Simulation summary

compound, system, theory, remark, result
clean Mo(110) surface after addition of 1.2 N/nm², "recoil ejection of Mo from the surface, kick along the outward normal to the Mo atom, which has 10 Mo-Mo and 1 Mo-N bonds to the surface and lies 1.10 Å below the highest atom, 0.84 nm² cell at 0 K", r2SCAN, this method missed its lab check on differences between elements' cohesive energies, energy to remove a neutral Mo atom to infinity without relaxation 7.16 eV
amorphous SiO2 with 1.4 free OH per nm², "recoil ejection of Si from the surface, kick along the outward normal to the Si atom, which has 4 Si-O bonds to the surface and lies 1.27 Å below the highest atom, 1.45 nm² cell at 0 K", RPBE on r2SCAN geometries, not checked against measurements; a learned potential made the glass, energy to remove a neutral Si atom to infinity without relaxation 17.97 eV
bare m-HfO2(-111) surface with HCl added (0.8 per nm²), "recoil ejection of Cl from the surface, kick along the outward normal to the Cl atom, which has 3 Cl-Hf bonds to the surface and is outermost, 1.31 nm² cell at 0 K", RPBE on r2SCAN geometries, not checked against measurements, energy to remove a neutral Cl atom to infinity without relaxation 5.02 eV
bare wurtzite ZnO(10-10), "recoil ejection of O from the surface, kick 50° from the outward normal at a random open azimuth to the O atom, which has 3 O-Zn bonds to the surface and is outermost, 1.34 nm² cell at 0 K", PBEsol on r2SCAN geometries, not checked against measurements, energy to remove a neutral O atom to infinity without relaxation 6.48 eV
"Si(100)-(2×1), with one NH2 and one H on each dimer, and every NH2 on the same side of the row", "recoil ejection of H from the surface, kick along the outward normal to the H atom, which has 1 H-Si bond to the surface and lies 0.89 Å below the highest atom, 1.18 nm² cell at 0 K", PBEsol on r2SCAN geometries, the same calculation in r2SCAN missed its lab check on differences between elements' cohesive energies, energy to remove a neutral H atom to infinity without relaxation 3.49 eV
clean Al(100) surface after addition of 3.1 F/nm², "recoil ejection of AlF from the surface, kick along the outward normal to the group AlF as a whole, which has 3 Al-F bonds to the surface and whose Al lies 1.62 Å below the highest atom, 1.27 nm² cell at 0 K", r2SCAN+rVV10 on r2SCAN geometries, the same calculation in r2SCAN missed its lab check on differences between elements' cohesive energies, energy cost of removing a neutral AlF group with both fragment and surface held rigid 6.13 eV
clean Cu(100) surface after addition of 7.9 Cl/nm², "recoil ejection of CuCl from the surface, kick along the outward normal to the group CuCl as a whole with ligands that it shared with its neighbours, which has 8 Cu-Cu, 1 Cu-Cl and 3 Cl-Cu bonds to the surface and whose Cu lies 1.66 Å below the highest atom, 1.01 nm² cell at 0 K", PBEsol on r2SCAN geometries, the same calculation in r2SCAN missed its lab check on differences between elements' cohesive energies, energy cost of removing a neutral CuCl group with both fragment and surface held rigid 4.85 eV
"β-Si3N4 (10-10) slab, initially bare and then modified by exchanging 2 N for 3 O (6.0 per nm²)", "recoil ejection of Si from the surface, kick along the outward normal to the Si atom, which has 4 Si-O bonds to the surface and lies 2.42 Å below the highest atom, 1.32 nm² cell at 0 K", r2SCAN, not checked against measurements, energy to remove a neutral Si atom to infinity without relaxation 20.69 eV
"hydroxylated α-Al2O3(0001), with 15.3 bridging OH per nm², then modified (OH replaced by Br: 0.7 per nm²)", "recoil ejection of Br from the surface, kick along the outward normal to the Br atom, which has 1 Br-Al bond to the surface and is outermost, 1.37 nm² cell at 0 K", PBEsol on r2SCAN geometries, not checked against measurements, energy to remove a neutral Br atom to infinity without relaxation 4.89 eV
"fluorinated bixbyite In2O3(111), 3.4 bridge-bonded F per nm²", "recoil ejection of F from the surface, kick along the outward normal to the F atom, which has 2 F-In bonds to the surface and is outermost, 1.78 nm² cell at 0 K", r2SCAN+rVV10 on r2SCAN geometries, not checked against measurements, energy to remove a neutral F atom to infinity without relaxation 5.24 eV
"GaN(0001) with 75% of a monolayer of Cl, counted per top Ga atom", "recoil ejection of Ga from the surface, kick along the outward normal to the Ga atom, which has 3 Ga-N and 2 Ga-Cl bonds to the surface and lies 2.12 Å below the highest atom, 1.05 nm² cell at 0 K", PBEsol on r2SCAN geometries, not checked against measurements, energy to remove a neutral Ga atom to infinity without relaxation 10.45 eV
"initially bare TiN(111), ending in Ti, then modified (N replaced by 3 Cl: 3.2 per nm²)", "recoil ejection of Cl from the surface, kick along the outward normal to the Cl atom, which has 3 Cl-Ti bonds to the surface and is outermost, 0.93 nm² cell at 0 K", PBEsol on r2SCAN geometries, not checked against measurements, energy to remove a neutral Cl atom to infinity without relaxation 4.96 eV
"Si0.5Ge0.5(100) (2×1), H-capped on every dimer atom, with 3.3 nm⁻² of the H exchanged for Cl", "recoil ejection of Cl from the surface, kick along the outward normal to the Cl atom, which has 1 Cl-Si bond to the surface and is outermost, 1.22 nm² cell at 0 K", r2SCAN, not checked against measurements, energy to remove a neutral Cl atom to infinity without relaxation 4.15 eV
"AlN(0001), with NH2 on three in four of the top Al atoms and NH3 on the rest", "recoil ejection of Al(NH2) from the surface, kick along the outward normal to the group Al(NH2) as a whole, which has 3 Al-N bonds to the surface and whose Al lies 2.42 Å below the highest atom, 1.00 nm² cell at 0 K", RPBE on r2SCAN geometries, not checked against measurements, energy cost of removing a neutral Al(NH2) group with both fragment and surface held rigid 7.97 eV
"bare tetragonal SrTiO3(001), TiO2-ended", "recoil ejection of Sr from the surface, kick along the outward normal to the Sr atom, which has 12 Sr-O bonds to the surface and lies 1.85 Å below the highest atom, 1.21 nm² cell at 0 K", HSE06 on r2SCAN geometries, not checked against measurements, energy to remove a neutral Sr atom to infinity without relaxation 11.51 eV
"fluorinated MgO(111), with 13.1 bridging F per nm²", "recoil ejection of Mg from the surface, kick along the outward normal to the Mg atom, which has 3 Mg-O and 3 Mg-F bonds to the surface and lies 0.96 Å below the highest atom, 0.91 nm² cell at 0 K", r2SCAN, not checked against measurements, energy to remove a neutral Mg atom to infinity without relaxation 12.65 eV
"initially bare cubic TaN(100), then modified (added F: 1.3 per nm²)", "recoil ejection of F from the surface, kick along the outward normal to the F atom, which has 1 F-Ta bond to the surface and is outermost, 0.77 nm² cell at 0 K", RPBE on r2SCAN geometries, not checked against measurements, energy to remove a neutral F atom to infinity without relaxation 5.82 eV
clean Ge(100)-p(2×2) buckled-dimer surface after addition of 1.6 Br atoms per nm², "recoil ejection of GeBr from the surface, kick along the outward normal to the group GeBr as a whole, which has 3 Ge-Ge bonds to the surface and whose Ge lies 2.18 Å below the highest atom, 1.28 nm² cell at 0 K", RPBE on r2SCAN geometries, the same calculation in r2SCAN missed its lab check on differences between elements' cohesive energies, energy cost of removing a neutral GeBr group with both fragment and surface held rigid 3.55 eV
pristine NiAl(110) after an uptake of 8.7 Cl atoms nm⁻², "recoil ejection of Cl from the surface, kick along the outward normal to the Cl atom, which has 1 Cl-Ni and 2 Cl-Al bonds to the surface and is outermost, 0.92 nm² cell at 0 K", r2SCAN+rVV10 on r2SCAN geometries, not checked against measurements, energy to remove a neutral Cl atom to infinity without relaxation 3.78 eV
"OH-terminated a-InGaZnO4, reconstructed, then dosed with HF at 5.2 nm⁻²", "recoil ejection of ZnF from the surface, kick along the outward normal to the group ZnF as a whole with ligands that it shared with its neighbours, which has 3 Zn-O, 1 Zn-F and 1 F-Zn bonds to the surface and whose Zn lies 3.80 Å below the highest atom, 1.16 nm² cell at 0 K", r2SCAN+rVV10 on r2SCAN geometries, not checked against measurements; a learned potential made the glass, energy cost of removing a neutral ZnF group with both fragment and surface held rigid 8.84 eV
"Ru(0001), with a quarter layer of O in hcp hollows (2×2)", "recoil ejection of O from the surface, kick along the outward normal to the O atom, which has 3 O-Ru bonds to the surface and is outermost, 1.01 nm² cell at 0 K", PBEsol on r2SCAN geometries, the same calculation in r2SCAN missed its lab check on differences between elements' cohesive energies, energy to remove a neutral O atom to infinity without relaxation 6.68 eV
"rearranged form of hydroxylated hexagonal La2O3(0001), with OH", "recoil ejection of OH from the surface, kick along the outward normal to the group OH as a whole, which has 2 O-La bonds to the surface and whose O lies 0.76 Å below the highest atom, 1.20 nm² cell at 0 K", r2SCAN, not checked against measurements, energy cost of removing a neutral OH group with both fragment and surface held rigid 5.57 eV